DFT results

crystal  system  theory  remark  energy of the proposed path's top above the adsorbed reactant [eV]
MoCl5(ads) → MoCl4(ads) + Cl(ads) on Mo(110) at a Si precoverage of 10.7 nm⁻²  surface cell area 1.12 nm²  r2SCAN+rVV10//rev-vdW-DF2  the same calculation in rev-vdW-DF2 missed its lab check on clean surfaces' barriers; an adsorbed state may be short-lived; it may split as it lands; no saddle, as the path falls straight to the products  0.27